DFT results

According to PBE0-D3(BJ)//ωB97X-D3(BJ), the gas-phase Pt(CH₂CHCH₂)₂ + Si₂H₆ silylation product complex before separation into Pt(CH₂CHCH₂)(SiH₃) and SiH₃CH₂CHCH₂ (spin multiplicity 1) (remark: not checked against measurements) has a relative enthalpy ΔH at 298 K (isolated reactants taken as zero) of -111.7 kJ/mol.
At the ωB97M-V//ωB97X-D3(BJ) level, the reactant complex of the gas-phase ligand exchange Rh(CH2CHCH2)(CO)2 + Si2H6 → RhH(CO)2 + CH2CHCH2SiH2SiH3 (singlet) (remark: not checked against measurements) shows a relative enthalpy ΔH at 298 K (isolated reactants taken as zero) of -58.3 kJ/mol.
According to ωB97M-V//ωB97X-D3(BJ), the reactant complex of the gas-phase ligand exchange Cu(iPr-amd) + Al(CH3)2Cl → CuCl + Al(iPr-amd)(CH3)2 (singlet; iPr-amd: N,N'-diisopropylacetamidinate) (remark: not checked against measurements) has a relative enthalpy ΔH at 298 K (isolated reactants taken as zero) of -236.2 kJ/mol.
According to ωB97M-V//ωB97X-D3(BJ), the reactant-side complex along the gas-phase reaction path from MoOF₄ + Si(OH)(OSiH₃)₃ to MoO(OSi(OSiH₃)₃)F₃ + HF (singlet; second reactant: a molecular model of a lone silanol; surface modeled: silica) (remark: not checked against measurements) has a relative enthalpy ΔH at 298 K (isolated reactants taken as zero) of -76.4 kJ/mol.
According to ωB97M-V//ωB97X-D3(BJ), the reactant complex of the gas-phase reaction Ru(EtCp)(dmpd) + C6H5OH → Ru(OC6H5)(dmpd) + EtCpH (singlet; second reactant: a molecular model of a phenolic hydroxyl; surface modeled: an oxidised carbon mask, or a resist; EtCpH: 1-ethylcyclopentadiene, dmpd: 2,4-dimethylpentadienyl) (remark: not checked against measurements) has a relative enthalpy ΔH at 298 K (isolated reactants taken as zero) of -40.2 kJ/mol.
At the r2SCAN-D4//ωB97X-D3(BJ) level, an intermediate complex in the gas-phase oxidative addition reaction of RhCl₃ with SiH₄ yielding RhH(SiH₃)Cl₃ (2S+1 = 1, both reactant-side and product-side bonds present) (remark: not checked against measurements; a ground state's spin is unsure) shows a relative enthalpy ΔH at 298 K (isolated reactants taken as zero) of -79.5 kJ/mol.
According to PW6B95-D3(BJ)//ωB97X-D3(BJ), the reactant complex of the gas-phase reaction Zr(N(CH3)2)4 + SiH3OH → Zr(N(CH3)2)3(OSiH3) + HN(CH3)2 (singlet; second reactant: a molecular model of a lone silanol, in its smallest model; surface modeled: silica) (remark: not checked against measurements) has a relative enthalpy ΔH at 298 K (isolated reactants taken as zero) of -69.9 kJ/mol.
According to ωB97M-V//ωB97X-D3(BJ), the reactant complex of the gas-phase ligand exchange MoH2Cp2 + AlH3 → MoH3Cp + AlH2Cp (singlet) (remark: not checked against measurements) has a relative enthalpy ΔH at 298 K (isolated reactants taken as zero) of -92.0 kJ/mol.
According to r2SCAN-D4//ωB97X-D3(BJ), the complex formed by TiF₄ and SiH₃N(CH₃)₂ in the gas phase before they exchange ligands to produce Ti(N(CH₃)₂)F₃ and SiH₃F (spin multiplicity 1) (remark: not checked against measurements) has a relative enthalpy ΔH at 298 K (isolated reactants taken as zero) of -66.7 kJ/mol.
According to ωB97M-V//ωB97X-D3(BJ), the product complex of the gas-phase ligand exchange ZrF4 + Al(C2H5)3 → Zr(C2H5)F3 + Al(C2H5)2F (singlet) (remark: not checked against measurements) has a relative enthalpy ΔH at 298 K (isolated reactants taken as zero) of -135.7 kJ/mol.
At the ωB97M-V//ωB97X-D3(BJ) level, the product complex of the gas-phase abstraction Mo(PhEt)2 + OH → Mo(cyclo[C(CHCH3)CHCHCHCHCH])(PhEt) + H2O (doublet; PhEt: ethylbenzene) (remark: not checked against measurements) shows a relative enthalpy ΔH at 298 K (isolated reactants taken as zero) of -151.1 kJ/mol.
According to ωB97M-V//ωB97X-D3(BJ), the reactant complex of the gas-phase ligand exchange MoOCl4 + SiH3N(CH3)2 → MoO(N(CH3)2)Cl3 + SiH3Cl (spin multiplicity 1) (remark: not checked against measurements) has a relative enthalpy ΔH at 298 K (isolated reactants taken as zero) of -58.9 kJ/mol.